First-principles data

* amorphous GaF3, ligand transfer F* + Si(CH3)4 → CH3* + SiF(CH3)3, which hands CH3 to a top Ga atom (originally bonded to 5 F), 1.39 nm² cell: r2SCAN+rVV10 (remark: one site of one small amorphous model) atomic charge of the reacting F atom at the transition state from Bader analysis -0.78 e, atomic charge of the reacting Ga atom at the transition state from Bader analysis 1.94 e, atomic charge of the reacting Si atom at the transition state from Bader analysis 2.85 e, atomic charge of the reacting C atom at the transition state from Bader analysis -0.40 e